Simulation summary

Formula, Symmetry, System, Theory, Remark, Result
"Mo(110), with half a layer of O in threefold hollows (2×1)", -, "N atom (bonded to 2 C and Hf, and to Mo of the surface) of intact adsorbed Hf(NMe2)4, coverage 0.89 per nm²", RPBE ΔSCF on r2SCAN+rVV10 geometries, "its lab check passed, but had no case like this; partly dissociated, with a bond stretched by over 18%; at best metastable, as a reacted form is lower", "N 1s BE (vs. EF, one-point calibration to experiment) 398.24 eV"
clean α-Fe₂O₃(011̄2), -, "top Fe atom (originally bonded to 5 O) carrying 1 acac (the surface has 1 H on its O atoms), 1.35 nm^2 surface supercell", r2SCAN+rVV10, -, Bader charge on Fe 1.85 e; total ligand charge from Bader analysis -0.63 e; outward shift of the Fe atom 0.18 Å; length of the shortest bond between Fe and a surface atom 1.86 Å; number of surface bonds retained by the Fe atom 5
the reaction CHC(O)CF(O)O* → CHC(O)CFO* + O* on Cu(111), -, -, r2SCAN+rVV10//rev-vdW-DF2, not checked against measurements, reaction energy for separately adsorbed reactants and products -0.47 eV
low-density amorphous InGaZnO₄ (5.53 g/cm³), -, "In atom (bonded to 4 O; to 5 O without the defect; 2.51 Å from the defect) at an O vacancy holding one H (charge +1; as H on metal; the missing O was bonded to 3 In and 1 Ga; nearest metals Ga at 1.9 Å, In at 2.5 Å, In at 2.5 Å, In at 2.6 Å and Ga at 3.3 Å)", LAK on r2SCAN geometries, "such values missed their lab check, which had only other elements; a learned potential made the glass", ¹¹⁵In NQCC (C_Q) 196 MHz
W, Pm3̄n, "interstitial O, energetically preferred site, O with 5 neighboring W, referenced to O₂ gas", r2SCAN+rVV10 on rescaled r2SCAN geometries, the same calculation in r2SCAN missed its lab check on heats of solution, solution energy without ZPE correction -0.48 eV; ZPE-corrected solution energy (ZPE from r2SCAN) -0.42 eV
one Li adatom on unsupported monolayer 1H-MoS₂ with both S sites of one vertical column occupied by O, -, -, rev-vdW-DF2 on r2SCAN+rVV10 geometries, not checked against measurements; assumes that the spin changes freely, "ΔE‡ for passage through the sheet, relative to the landing site 5.54 eV"
the gas-phase dissociative electron attachment e⁻ + BrNO → NO + Br⁻, -, -, PBE0-D3(BJ)//ωB97X-D3(BJ), not checked against measurements, thermodynamic energy threshold E_thr at 0 K -2.02 eV
Ru, P6₃/mmc, "random distribution of Al on the Ru sublattice, defect-to-lattice-site ratio 12.0:100, frozen ions, orientationally averaged", PBEsol + Kubo-Greenwood, not checked against measurements, residual resistivity ρ0 72.3 μΩ-cm; residual resistivity per unit defect concentration 6.0 μΩ cm per % of sites
outward hopping of N at the Si termination of ZrSi₂(021), -, "axes c < a < b, 1.6 N atoms/nm², from its most stable site up to 2.58 Å deep to that on the surface", BEEF-vdW + harmonic transition-state theory on rescaled rev-vdW-DF2 geometries and vibrations, not checked against measurements; a host atom moved far off its site, base-10 logarithm of the rate constant in s⁻¹ at 200 °C 9.3; base-10 logarithm of the rate constant in s⁻¹ at 300 °C 9.9; base-10 logarithm of the rate constant in s⁻¹ at 400 °C 10.4
"CNH₂(a) → NH₂(a) + C(a), IrAl(110), Al/Ir termination", -, -, RPBE//rev-vdW-DF2, not checked against measurements, reaction energy for separately adsorbed reactants and products 1.29 eV
a-In-Ga-O (cation ratio In:Ga = 1:2), -, "O atom (bonded to 2 In and 1 Ga; 2.50 Å from the defect) at an O vacancy holding one H (charge -1; as H on metal; the missing O was bonded to 2 In and 1 Ga; nearest metals Ga at 1.5 Å, In at 2.0 Å, In at 2.4 Å, Ga at 3.0 Å and Ga at 3.4 Å)", r²SCAN, "not checked against measurements; a learned potential made the glass; metals trap two of the electrons, and in HSE06 such forms are almost never as stable as charge +1; without the cell's charged background, about 0.2 eV higher per unit of positive charge; with the core hole its sign may differ", "O 1s BE shift (initial state only) vs. mean O BE of the defect-free film -0.17 eV; O 1s BE shift (initial state only, same atom, defective minus pristine) -0.29 eV"
amorphous SiO₂ with 4.1 OH per 100 Å² of surface, -, "reaction O-H* + MoO2Br2 → O-MoO2Br* + HBr at a full inhibitor layer of acetic acid (bound by AcOH + OH* → C2H3O2* + H2O; 3.4 per nm²), 1.45 nm² supercell, gas pressure 10 Pa", transition-state theory on r2SCAN+rVV10, not checked against measurements; one patch of a glass that a learned potential made; the slab has a lower form; with estimated vibrations, log10 of the first-order rate constant for desorption of the gaseous product in s⁻¹ at 400 °C 12.9; log10 of the reactive sticking probability at 400 °C -9.6